With r2SCAN+rVV10, we obtain for tetragonal AgMg2InSe4 (I-42m, No. 121) (at 300 K) a median mean free path Λ of thermal energy carriers of 33 nm, a median heat-carrier speed of 1.7 km/s and a median τ of heat-carrying phonons of 19 ps.
Calculations on cubic V4SiSe4S4 (F-43m, No. 216) with r2SCAN+U and PBEsol+U (remark: signs depend on the cell's orientation) yield a piezoelectric coefficient d14 of 2.5 pC/N, a piezoelectric coefficient d16 of 1.0 pC/N, a piezoelectric coefficient d21 of 1.5 pC/N, a piezoelectric coefficient d22 of -0.2 pC/N, a piezoelectric coefficient d23 of -0.9 pC/N and a piezoelectric coefficient d25 of 2.9 pC/N.
Calculations on monoclinic SiPN3 (Cc, No. 9) (at 300 K) with DFT-r2SCAN yield a lattice contribution to the thermal conductivity along a within one grain of size 100 nm of 29 W/(m K), a b-axis κph within one 100 nm crystallite of 32 W/(m K) and a c-axis lattice thermal conductivity of a single 100 nm grain of 28 W/(m K).
Calculations on cubic Sr4P2Te (Fd-3m, No. 227) (at 300 K) with r2SCAN+rVV10 yield a cubic anharmonic force as a percentage of the harmonic force at classical thermal displacements of 21, a percent of heat-carrying phonon scattering due to four-phonon processes of 5 and a Wigner coherence term as a percentage of total κL of 10.
With r2SCAN + spin-orbit coupling, we obtain for electrons in TeSe5 (C2) (remark: The undoped crystal's own electrons and holes change the coefficient by 10 μV/K or more up to 10¹⁸ per cm³ at 900 K, and the second set's often at heavier doping and lower temperature too. Those values hang on the gap, and on giving electrons and holes the same relaxation time. r2SCAN usually makes a gap too narrow. HSE06 gives these bands a gap of 1.28 eV) a thermopower S with 1e+18 carriers/cm³ at 600 K of -469 μV/K, a thermopower S with 1e+19 carriers/cm³ at 600 K of -280 μV/K, a thermopower S with 1e+20 carriers/cm³ at 600 K of -143 μV/K and a thermopower S with 1e+21 carriers/cm³ at 600 K of -92 μV/K.
With HSE06 + spin-orbit coupling, we obtain for CB electrons in rhombohedral Ba2CuO2Cl (R-3m, No. 166) a thermopower S with 1e+18 carriers/cm³ at 900 K of -751 μV/K, a thermopower S with 1e+19 carriers/cm³ at 900 K of -553 μV/K, a thermopower S with 1e+20 carriers/cm³ at 900 K of -355 μV/K and a thermopower S with 1e+21 carriers/cm³ at 900 K of -160 μV/K.
With r2SCAN+rVV10, we obtain for orthorhombic BaCu2SnSe4 (CBTSe) (Ama2, No. 40) (at 300 K) a lattice contribution to the thermal conductivity along a within one grain of size 100 nm of 0.97 W/(m K), a b-axis κph within one 100 nm crystallite of 0.76 W/(m K) and a c-axis lattice thermal conductivity of a single 100 nm grain of 0.92 W/(m K).
With HSE06 + spin-orbit coupling, we obtain for Ag2HgGeTeSe3 (Cm) an intrinsic carrier concentration at 300 K of 2.3e+15 per cm³, an intrinsic carrier concentration at 600 K of 2.8e+17 per cm³ and an intrinsic carrier concentration at 900 K of 2e+18 per cm³.
Calculations on triclinic Ca2AgCuF8 (P-1, No. 2) with DFT-r2SCAN yield a 1D u_rms(Ag) at 298 K of 0.097 Å, a 1D u_rms(Ca) at 298 K of 0.089 Å, a 1D u_rms(Cu) at 298 K of 0.103 Å and a 1D u_rms(F) at 298 K of 0.114 Å.
Calculations on cubic strontium fluoride with DFT-r2SCAN yield an average phonon frequency of the Sr atoms of 149 cm-1 and an average phonon frequency of the F atoms of 251 cm-1.
Calculations on BaCu2SnS4 (C2) with DFT-r2SCAN yield a maximum thickness-shear-mode (TSM) coupling coefficient k² of 2.0 %, a largest effective transverse piezoelectric coefficient of a clamped film of 0.27 C m⁻² and a (e31,f²/ε)_max of 0.79 GPa.
With HSE06 + spin-orbit coupling, we obtain for CB electrons in double perovskite La2MgPtO6 a thermopower S with 1e+18 carriers/cm³ at 600 K of -736 μV/K, a thermopower S with 1e+19 carriers/cm³ at 600 K of -538 μV/K, a thermopower S with 1e+20 carriers/cm³ at 600 K of -341 μV/K and a thermopower S with 1e+21 carriers/cm³ at 600 K of -154 μV/K.